Simulation summary

| Compound | Symmetry | System | Functional | Remark | Result |
|---|---|---|---|---|---|
| ilmenite-type MgGeO$_{3}$ | - | temperature: 300, mass of: Mg, mass: 65.4 | Boltzmann equation in the hybrid HSE06, with Mg's mass set to 65.4 | - | ⟨κ$_{l}$⟩ (300 K, BTE, HSE06, one element assigned a different mass) 14.23 W/m-K; κ$_{L}$ along the highest-κ$_{L}$ direction with one element's mass modified (BTE, HSE06, 300 K) 15.00 W/m-K; HSE06 Boltzmann-transport lattice thermal conductivity κ$_{l}$ along the poorest-conducting direction at 300 K after mass substitution on one element 12.69 W/m-K; phonon thermal conductivity anisotropy (highest/lowest direction) at 300 K from the Boltzmann equation in HSE06, with mass substitution on one element 1.18; isotopically pure κ$_{lat}$ at 300 K (orientational average, phonon BTE, HSE06, mass substitution on one element) 14.66 W/m-K; average phonon linewidth-to-frequency ratio at 300 K from the HSE06 Boltzmann transport equation with the mass of one element altered 1.39 % |
| Ca2SiO4 | P-3m1 | temperature: 300, mass of: Si, mass: 72.6 | Boltzmann equation in the hybrid HSE06, with Si's mass set to 72.6 | - | ⟨κ$_{l}$⟩ (300 K, BTE, HSE06, one element assigned a different mass) 3.86 W/m-K; κ$_{L}$ along the highest-κ$_{L}$ direction with one element's mass modified (BTE, HSE06, 300 K) 6.46 W/m-K; HSE06 Boltzmann-transport lattice thermal conductivity κ$_{l}$ along the poorest-conducting direction at 300 K after mass substitution on one element 2.56 W/m-K; phonon thermal conductivity anisotropy (highest/lowest direction) at 300 K from the Boltzmann equation in HSE06, with mass substitution on one element 2.52; isotopically pure κ$_{lat}$ at 300 K (orientational average, phonon BTE, HSE06, mass substitution on one element) 3.91 W/m-K; average phonon linewidth-to-frequency ratio at 300 K from the HSE06 Boltzmann transport equation with the mass of one element altered 2.15 % |
| Lu2HgO4 | C2/m | temperature: 300, grain: 20, mass of: Hg, mass: 24.0 | Boltzmann equation in the hybrid HSE06, with Hg's mass set to 24 | - | ⟨κ$_{l}$⟩ (300 K, BTE, HSE06, one element assigned a different mass) 3.38 W/m-K; κ$_{L}$ along the highest-κ$_{L}$ direction with one element's mass modified (BTE, HSE06, 300 K) 3.86 W/m-K; HSE06 Boltzmann-transport lattice thermal conductivity κ$_{l}$ along the poorest-conducting direction at 300 K after mass substitution on one element 2.80 W/m-K; phonon thermal conductivity anisotropy (highest/lowest direction) at 300 K from the Boltzmann equation in HSE06, with mass substitution on one element 1.38; isotopically pure κ$_{lat}$ at 300 K (orientational average, phonon BTE, HSE06, mass substitution on one element) 3.38 W/m-K; average phonon linewidth-to-frequency ratio at 300 K from the HSE06 Boltzmann transport equation with the mass of one element altered 3.24 % |
| LaLuO$_{3}$ (lanthanum lutetium oxide) | Pnma, #62 | temperature: 300, grain: 20, mass of: Lu, mass: 27.0 | Boltzmann equation in the hybrid HSE06, with Lu's mass set to 27 | - | ⟨κ$_{l}$⟩ (300 K, BTE, HSE06, one element assigned a different mass) 2.69 W/m-K; κ$_{L}$ along the highest-κ$_{L}$ direction with one element's mass modified (BTE, HSE06, 300 K) 2.90 W/m-K; HSE06 Boltzmann-transport lattice thermal conductivity κ$_{l}$ along the poorest-conducting direction at 300 K after mass substitution on one element 2.53 W/m-K; phonon thermal conductivity anisotropy (highest/lowest direction) at 300 K from the Boltzmann equation in HSE06, with mass substitution on one element 1.15; isotopically pure κ$_{lat}$ at 300 K (orientational average, phonon BTE, HSE06, mass substitution on one element) 2.71 W/m-K; average phonon linewidth-to-frequency ratio at 300 K from the HSE06 Boltzmann transport equation with the mass of one element altered 5.17 % |
| Al$_{4}$GeO$_{8}$ | C2/m, #12 | temperature: 300, mass of: Ge, mass: 47.9 | Boltzmann equation in the hybrid HSE06, with Ge's mass set to 47.9 | - | ⟨κ$_{l}$⟩ (300 K, BTE, HSE06, one element assigned a different mass) 28.83 W/m-K; κ$_{L}$ along the highest-κ$_{L}$ direction with one element's mass modified (BTE, HSE06, 300 K) 44.12 W/m-K; HSE06 Boltzmann-transport lattice thermal conductivity κ$_{l}$ along the poorest-conducting direction at 300 K after mass substitution on one element 17.53 W/m-K; phonon thermal conductivity anisotropy (highest/lowest direction) at 300 K from the Boltzmann equation in HSE06, with mass substitution on one element 2.52; isotopically pure κ$_{lat}$ at 300 K (orientational average, phonon BTE, HSE06, mass substitution on one element) 29.11 W/m-K; average phonon linewidth-to-frequency ratio at 300 K from the HSE06 Boltzmann transport equation with the mass of one element altered 0.82 % |
| VO | Pmmn | temperature: 300, grain: 20, mass of: O, mass: 32.0 | Boltzmann equation in the hybrid HSE06, with O's mass set to 32 | without scattering by spins | ⟨κ$_{l}$⟩ (300 K, BTE, HSE06, one element assigned a different mass) 63.46 W/m-K; κ$_{L}$ along the highest-κ$_{L}$ direction with one element's mass modified (BTE, HSE06, 300 K) 76.76 W/m-K; HSE06 Boltzmann-transport lattice thermal conductivity κ$_{l}$ along the poorest-conducting direction at 300 K after mass substitution on one element 52.58 W/m-K; phonon thermal conductivity anisotropy (highest/lowest direction) at 300 K from the Boltzmann equation in HSE06, with mass substitution on one element 1.46; isotopically pure κ$_{lat}$ at 300 K (orientational average, phonon BTE, HSE06, mass substitution on one element) 63.62 W/m-K; a-axis phonon thermal conductivity κ$_{ph}$ at T = 300 K from HSE06 Boltzmann transport with one element's mass artificially changed 76.76 W/m-K |
| ScGaO$_{3}$ (scandium gallium oxide) | C2/m, #12 | temperature: 300, mass of: Sc, mass: 69.7 | Boltzmann equation in the hybrid HSE06, with Sc's mass set to 69.7 | - | ⟨κ$_{l}$⟩ (300 K, BTE, HSE06, one element assigned a different mass) 21.37 W/m-K; κ$_{L}$ along the highest-κ$_{L}$ direction with one element's mass modified (BTE, HSE06, 300 K) 31.27 W/m-K; HSE06 Boltzmann-transport lattice thermal conductivity κ$_{l}$ along the poorest-conducting direction at 300 K after mass substitution on one element 14.93 W/m-K; phonon thermal conductivity anisotropy (highest/lowest direction) at 300 K from the Boltzmann equation in HSE06, with mass substitution on one element 2.10; isotopically pure κ$_{lat}$ at 300 K (orientational average, phonon BTE, HSE06, mass substitution on one element) 21.51 W/m-K; average phonon linewidth-to-frequency ratio at 300 K from the HSE06 Boltzmann transport equation with the mass of one element altered 1.08 % |
| pyrochlore Y2Ge2O7 | Fd-3m | temperature: 300, grain: 20, mass of: O, mass: 16.5 | Boltzmann equation in the hybrid HSE06, with O's mass set to 16.5 | - | ⟨κ$_{l}$⟩ (300 K, BTE, HSE06, one element assigned a different mass) 6.01 W/m-K; κ$_{L}$ along the highest-κ$_{L}$ direction with one element's mass modified (BTE, HSE06, 300 K) 6.01 W/m-K; HSE06 Boltzmann-transport lattice thermal conductivity κ$_{l}$ along the poorest-conducting direction at 300 K after mass substitution on one element 6.01 W/m-K; phonon thermal conductivity anisotropy (highest/lowest direction) at 300 K from the Boltzmann equation in HSE06, with mass substitution on one element 1.00; isotopically pure κ$_{lat}$ at 300 K (orientational average, phonon BTE, HSE06, mass substitution on one element) 6.04 W/m-K; average phonon linewidth-to-frequency ratio at 300 K from the HSE06 Boltzmann transport equation with the mass of one element altered 2.47 % |
| Li$_{2}$CdGeTe$_{4}$ | I$\bar{4}$2m, #121 | temperature: 300, mass of: Li, mass: 108.0 | Boltzmann equation in the hybrid HSE06, with Li's mass set to 108 | - | ⟨κ$_{l}$⟩ (300 K, BTE, HSE06, one element assigned a different mass) 2.04 W/m-K; κ$_{L}$ along the highest-κ$_{L}$ direction with one element's mass modified (BTE, HSE06, 300 K) 2.37 W/m-K; HSE06 Boltzmann-transport lattice thermal conductivity κ$_{l}$ along the poorest-conducting direction at 300 K after mass substitution on one element 1.36 W/m-K; phonon thermal conductivity anisotropy (highest/lowest direction) at 300 K from the Boltzmann equation in HSE06, with mass substitution on one element 1.74; isotopically pure κ$_{lat}$ at 300 K (orientational average, phonon BTE, HSE06, mass substitution on one element) 2.08 W/m-K; average phonon linewidth-to-frequency ratio at 300 K from the HSE06 Boltzmann transport equation with the mass of one element altered 1.96 % |
| La$_{2}$CrO$_{6}$ (lanthanum chromium oxide) | C2/c, #15 | temperature: 300, mass of: Cr, mass: 32.1 | Boltzmann equation in the hybrid HSE06, with Cr's mass set to 32.1 | - | ⟨κ$_{l}$⟩ (300 K, BTE, HSE06, one element assigned a different mass) 1.87 W/m-K; κ$_{L}$ along the highest-κ$_{L}$ direction with one element's mass modified (BTE, HSE06, 300 K) 2.31 W/m-K; HSE06 Boltzmann-transport lattice thermal conductivity κ$_{l}$ along the poorest-conducting direction at 300 K after mass substitution on one element 1.12 W/m-K; phonon thermal conductivity anisotropy (highest/lowest direction) at 300 K from the Boltzmann equation in HSE06, with mass substitution on one element 2.06; isotopically pure κ$_{lat}$ at 300 K (orientational average, phonon BTE, HSE06, mass substitution on one element) 1.87 W/m-K; average phonon linewidth-to-frequency ratio at 300 K from the HSE06 Boltzmann transport equation with the mass of one element altered 4.48 % |
| chalcopyrite CuAlS2 | I-42d | temperature: 300, mass of: Cu, mass: 27.0 | Boltzmann equation in the hybrid HSE06, with Cu's mass set to 27 | - | ⟨κ$_{l}$⟩ (300 K, BTE, HSE06, one element assigned a different mass) 11.07 W/m-K; κ$_{L}$ along the highest-κ$_{L}$ direction with one element's mass modified (BTE, HSE06, 300 K) 11.62 W/m-K; HSE06 Boltzmann-transport lattice thermal conductivity κ$_{l}$ along the poorest-conducting direction at 300 K after mass substitution on one element 10.80 W/m-K; phonon thermal conductivity anisotropy (highest/lowest direction) at 300 K from the Boltzmann equation in HSE06, with mass substitution on one element 1.08; isotopically pure κ$_{lat}$ at 300 K (orientational average, phonon BTE, HSE06, mass substitution on one element) 11.11 W/m-K; average phonon linewidth-to-frequency ratio at 300 K from the HSE06 Boltzmann transport equation with the mass of one element altered 2.15 % |
| KPt4O8 | C2/m | temperature: 300, mass of: K, mass: 1.0 | Boltzmann equation in the hybrid HSE06, with K's mass set to 1 | without scattering by spins | ⟨κ$_{l}$⟩ (300 K, BTE, HSE06, one element assigned a different mass) 58.83 W/m-K; κ$_{L}$ along the highest-κ$_{L}$ direction with one element's mass modified (BTE, HSE06, 300 K) 98.99 W/m-K; HSE06 Boltzmann-transport lattice thermal conductivity κ$_{l}$ along the poorest-conducting direction at 300 K after mass substitution on one element 1.19 W/m-K; phonon thermal conductivity anisotropy (highest/lowest direction) at 300 K from the Boltzmann equation in HSE06, with mass substitution on one element 83.41; isotopically pure κ$_{lat}$ at 300 K (orientational average, phonon BTE, HSE06, mass substitution on one element) 59.78 W/m-K; a-axis phonon thermal conductivity κ$_{ph}$ at T = 300 K from HSE06 Boltzmann transport with one element's mass artificially changed 98.80 W/m-K |
| CaWO4 | I41/a | temperature: 300, mass of: Ca, mass: 87.6 | Boltzmann equation in the hybrid HSE06, with Ca's mass set to 87.6 | - | ⟨κ$_{l}$⟩ (300 K, BTE, HSE06, one element assigned a different mass) 2.36 W/m-K; κ$_{L}$ along the highest-κ$_{L}$ direction with one element's mass modified (BTE, HSE06, 300 K) 2.37 W/m-K; HSE06 Boltzmann-transport lattice thermal conductivity κ$_{l}$ along the poorest-conducting direction at 300 K after mass substitution on one element 2.33 W/m-K; phonon thermal conductivity anisotropy (highest/lowest direction) at 300 K from the Boltzmann equation in HSE06, with mass substitution on one element 1.02; isotopically pure κ$_{lat}$ at 300 K (orientational average, phonon BTE, HSE06, mass substitution on one element) 2.37 W/m-K; average phonon linewidth-to-frequency ratio at 300 K from the HSE06 Boltzmann transport equation with the mass of one element altered 3.01 % |
| ilmenite-type CaSnO$_{3}$ | - | temperature: 300, mass of: Ca, mass: 112.4 | Boltzmann equation in the hybrid HSE06, with Ca's mass set to 112.4 | - | ⟨κ$_{l}$⟩ (300 K, BTE, HSE06, one element assigned a different mass) 10.02 W/m-K; κ$_{L}$ along the highest-κ$_{L}$ direction with one element's mass modified (BTE, HSE06, 300 K) 10.64 W/m-K; HSE06 Boltzmann-transport lattice thermal conductivity κ$_{l}$ along the poorest-conducting direction at 300 K after mass substitution on one element 8.77 W/m-K; phonon thermal conductivity anisotropy (highest/lowest direction) at 300 K from the Boltzmann equation in HSE06, with mass substitution on one element 1.21; isotopically pure κ$_{lat}$ at 300 K (orientational average, phonon BTE, HSE06, mass substitution on one element) 10.20 W/m-K; average phonon linewidth-to-frequency ratio at 300 K from the HSE06 Boltzmann transport equation with the mass of one element altered 1.48 % |
| Hf2GaN | P63/mmc | temperature: 300, mass of: N, mass: 56.0 | Boltzmann equation in the hybrid HSE06, with N's mass set to 56 | without scattering by electrons; metallic, and in good metals electrons carry most of the heat; the lattice part leaves out scattering by electrons, so may be too high | ⟨κ$_{l}$⟩ (300 K, BTE, HSE06, one element assigned a different mass) 11.87 W/m-K; κ$_{L}$ along the highest-κ$_{L}$ direction with one element's mass modified (BTE, HSE06, 300 K) 13.11 W/m-K; HSE06 Boltzmann-transport lattice thermal conductivity κ$_{l}$ along the poorest-conducting direction at 300 K after mass substitution on one element 9.39 W/m-K; phonon thermal conductivity anisotropy (highest/lowest direction) at 300 K from the Boltzmann equation in HSE06, with mass substitution on one element 1.40; isotopically pure κ$_{lat}$ at 300 K (orientational average, phonon BTE, HSE06, mass substitution on one element) 12.06 W/m-K; a-axis phonon thermal conductivity κ$_{ph}$ at T = 300 K from HSE06 Boltzmann transport with one element's mass artificially changed 13.11 W/m-K |
| Y$_{3}$InTe$_{2}$ (yttrium indium telluride) | Immm, #71 | temperature: 300, mass of: Te, mass: 16.0 | Boltzmann equation in the hybrid HSE06, with Te's mass set to 16 | without scattering by electrons; metallic, and in good metals electrons carry most of the heat; the lattice part leaves out scattering by electrons, so may be too high | ⟨κ$_{l}$⟩ (300 K, BTE, HSE06, one element assigned a different mass) 13.18 W/m-K; κ$_{L}$ along the highest-κ$_{L}$ direction with one element's mass modified (BTE, HSE06, 300 K) 23.68 W/m-K; HSE06 Boltzmann-transport lattice thermal conductivity κ$_{l}$ along the poorest-conducting direction at 300 K after mass substitution on one element 7.37 W/m-K; phonon thermal conductivity anisotropy (highest/lowest direction) at 300 K from the Boltzmann equation in HSE06, with mass substitution on one element 3.21; isotopically pure κ$_{lat}$ at 300 K (orientational average, phonon BTE, HSE06, mass substitution on one element) 13.23 W/m-K; a-axis phonon thermal conductivity κ$_{ph}$ at T = 300 K from HSE06 Boltzmann transport with one element's mass artificially changed 8.48 W/m-K |
| Mo$_{2}$O$_{3}$ (molybdenum oxide) | R$\bar{3}$c, #167 | temperature: 300, mass of: O, mass: 40.0 | Boltzmann equation in the hybrid HSE06, with O's mass set to 40 | without scattering by electrons | ⟨κ$_{l}$⟩ (300 K, BTE, HSE06, one element assigned a different mass) 31.05 W/m-K; κ$_{L}$ along the highest-κ$_{L}$ direction with one element's mass modified (BTE, HSE06, 300 K) 37.48 W/m-K; HSE06 Boltzmann-transport lattice thermal conductivity κ$_{l}$ along the poorest-conducting direction at 300 K after mass substitution on one element 27.83 W/m-K; phonon thermal conductivity anisotropy (highest/lowest direction) at 300 K from the Boltzmann equation in HSE06, with mass substitution on one element 1.35; isotopically pure κ$_{lat}$ at 300 K (orientational average, phonon BTE, HSE06, mass substitution on one element) 33.64 W/m-K; a-axis phonon thermal conductivity κ$_{ph}$ at T = 300 K from HSE06 Boltzmann transport with one element's mass artificially changed 27.83 W/m-K |
| ilmenite-type ZnSnO$_{3}$ | - | temperature: 300, mass of: Zn, mass: 45.0 | Boltzmann equation in the hybrid HSE06, with Zn's mass set to 45 | - | ⟨κ$_{l}$⟩ (300 K, BTE, HSE06, one element assigned a different mass) 6.96 W/m-K; κ$_{L}$ along the highest-κ$_{L}$ direction with one element's mass modified (BTE, HSE06, 300 K) 7.71 W/m-K; HSE06 Boltzmann-transport lattice thermal conductivity κ$_{l}$ along the poorest-conducting direction at 300 K after mass substitution on one element 5.47 W/m-K; phonon thermal conductivity anisotropy (highest/lowest direction) at 300 K from the Boltzmann equation in HSE06, with mass substitution on one element 1.41; isotopically pure κ$_{lat}$ at 300 K (orientational average, phonon BTE, HSE06, mass substitution on one element) 7.03 W/m-K; average phonon linewidth-to-frequency ratio at 300 K from the HSE06 Boltzmann transport equation with the mass of one element altered 2.45 % |
| AgZn$_{2}$AlS$_{4}$ (silver zinc aluminum sulfide) | I$\bar{4}$2m, #121 | temperature: 300, mass of: Zn, mass: 112.4 | Boltzmann equation in the hybrid HSE06, with Zn's mass set to 112.4 | - | ⟨κ$_{l}$⟩ (300 K, BTE, HSE06, one element assigned a different mass) 5.16 W/m-K; κ$_{L}$ along the highest-κ$_{L}$ direction with one element's mass modified (BTE, HSE06, 300 K) 5.65 W/m-K; HSE06 Boltzmann-transport lattice thermal conductivity κ$_{l}$ along the poorest-conducting direction at 300 K after mass substitution on one element 4.17 W/m-K; phonon thermal conductivity anisotropy (highest/lowest direction) at 300 K from the Boltzmann equation in HSE06, with mass substitution on one element 1.36; isotopically pure κ$_{lat}$ at 300 K (orientational average, phonon BTE, HSE06, mass substitution on one element) 5.23 W/m-K; average phonon linewidth-to-frequency ratio at 300 K from the HSE06 Boltzmann transport equation with the mass of one element altered 2.32 % |
| MgAl$_{2}$GeN$_{4}$ | I$\bar{4}$2m, #121 | temperature: 300, mass of: Mg, mass: 65.4 | Boltzmann equation in the hybrid HSE06, with Mg's mass set to 65.4 | - | ⟨κ$_{l}$⟩ (300 K, BTE, HSE06, one element assigned a different mass) 80.50 W/m-K; κ$_{L}$ along the highest-κ$_{L}$ direction with one element's mass modified (BTE, HSE06, 300 K) 84.14 W/m-K; HSE06 Boltzmann-transport lattice thermal conductivity κ$_{l}$ along the poorest-conducting direction at 300 K after mass substitution on one element 73.21 W/m-K; phonon thermal conductivity anisotropy (highest/lowest direction) at 300 K from the Boltzmann equation in HSE06, with mass substitution on one element 1.15; isotopically pure κ$_{lat}$ at 300 K (orientational average, phonon BTE, HSE06, mass substitution on one element) 91.21 W/m-K; average phonon linewidth-to-frequency ratio at 300 K from the HSE06 Boltzmann transport equation with the mass of one element altered 0.34 % |
| chalcopyrite CuAlTe$_{2}$ | - | temperature: 300, mass of: Te, mass: 32.1 | Boltzmann equation in the hybrid HSE06, with Te's mass set to 32.1 | - | ⟨κ$_{l}$⟩ (300 K, BTE, HSE06, one element assigned a different mass) 7.37 W/m-K; κ$_{L}$ along the highest-κ$_{L}$ direction with one element's mass modified (BTE, HSE06, 300 K) 7.98 W/m-K; HSE06 Boltzmann-transport lattice thermal conductivity κ$_{l}$ along the poorest-conducting direction at 300 K after mass substitution on one element 7.07 W/m-K; phonon thermal conductivity anisotropy (highest/lowest direction) at 300 K from the Boltzmann equation in HSE06, with mass substitution on one element 1.13; isotopically pure κ$_{lat}$ at 300 K (orientational average, phonon BTE, HSE06, mass substitution on one element) 7.41 W/m-K; average phonon linewidth-to-frequency ratio at 300 K from the HSE06 Boltzmann transport equation with the mass of one element altered 2.36 % |
| sulvanite-type Cu$_{3}$VTe$_{4}$ | - | temperature: 300, mass of: V, mass: 181.0 | Boltzmann equation in the hybrid HSE06, with V's mass set to 181 | - | ⟨κ$_{l}$⟩ (300 K, BTE, HSE06, one element assigned a different mass) 4.46 W/m-K; κ$_{L}$ along the highest-κ$_{L}$ direction with one element's mass modified (BTE, HSE06, 300 K) 4.46 W/m-K; HSE06 Boltzmann-transport lattice thermal conductivity κ$_{l}$ along the poorest-conducting direction at 300 K after mass substitution on one element 4.46 W/m-K; phonon thermal conductivity anisotropy (highest/lowest direction) at 300 K from the Boltzmann equation in HSE06, with mass substitution on one element 1.00; isotopically pure κ$_{lat}$ at 300 K (orientational average, phonon BTE, HSE06, mass substitution on one element) 4.50 W/m-K; average phonon linewidth-to-frequency ratio at 300 K from the HSE06 Boltzmann transport equation with the mass of one element altered 1.40 % |
| CdAl$_{4}$As$_{4}$S | R3m, #160 | temperature: 300, mass of: Cd, mass: 200.6 | Boltzmann equation in the hybrid HSE06, with Cd's mass set to 200.6 | - | ⟨κ$_{l}$⟩ (300 K, BTE, HSE06, one element assigned a different mass) 17.22 W/m-K; κ$_{L}$ along the highest-κ$_{L}$ direction with one element's mass modified (BTE, HSE06, 300 K) 23.19 W/m-K; HSE06 Boltzmann-transport lattice thermal conductivity κ$_{l}$ along the poorest-conducting direction at 300 K after mass substitution on one element 5.27 W/m-K; phonon thermal conductivity anisotropy (highest/lowest direction) at 300 K from the Boltzmann equation in HSE06, with mass substitution on one element 4.40; isotopically pure κ$_{lat}$ at 300 K (orientational average, phonon BTE, HSE06, mass substitution on one element) 17.46 W/m-K; average phonon linewidth-to-frequency ratio at 300 K from the HSE06 Boltzmann transport equation with the mass of one element altered 0.50 % |
| Mg4HgS5 | R3m | temperature: 300, mass of: Hg, mass: 112.4 | Boltzmann equation in the hybrid HSE06, with Hg's mass set to 112.4 | - | ⟨κ$_{l}$⟩ (300 K, BTE, HSE06, one element assigned a different mass) 8.47 W/m-K; κ$_{L}$ along the highest-κ$_{L}$ direction with one element's mass modified (BTE, HSE06, 300 K) 11.44 W/m-K; HSE06 Boltzmann-transport lattice thermal conductivity κ$_{l}$ along the poorest-conducting direction at 300 K after mass substitution on one element 2.52 W/m-K; phonon thermal conductivity anisotropy (highest/lowest direction) at 300 K from the Boltzmann equation in HSE06, with mass substitution on one element 4.54; isotopically pure κ$_{lat}$ at 300 K (orientational average, phonon BTE, HSE06, mass substitution on one element) 8.77 W/m-K; average phonon linewidth-to-frequency ratio at 300 K from the HSE06 Boltzmann transport equation with the mass of one element altered 1.75 % |